DFT results

HSE06 hybrid DFT run on CsEu(NH2)3 in C2/c finished: theoretical minimum vertical gap between the valence and conduction bands = 0.53 eV
HSE06 hybrid DFT run on CeRhTe in F-43m finished: theoretical minimum vertical gap between the valence and conduction bands = 1.52 eV
HSE06 hybrid DFT run on BiPdTeO6 in P-31c finished: theoretical minimum vertical gap between the valence and conduction bands = 1.91 eV
HSE06 hybrid DFT run on RbSmHgTe3 in Cmcm (remark: 4f levels left out) finished: theoretical minimum vertical gap between the valence and conduction bands = 1.63 eV, theoretical electronic band gap Eg with SOC included = 1.41 eV, theoretical lowest direct energy gap with spin–orbit effects = 1.41 eV